DFT results

Task: estimate the DFT-PBEsol result for Mn3Co4Zn (space group R-3m).
Answer: transverse speed of sound in a polycrystal 3.358 km/s and elastic Debye temperature 503.0 K

Q: What does DFT-PBEsol give for orthorhombic MgCd2ZnS4 (space group Pmm2)?
A: The transverse speed of sound in a polycrystal is 2.255 km/s and the elastic Debye temperature is 266.8 K.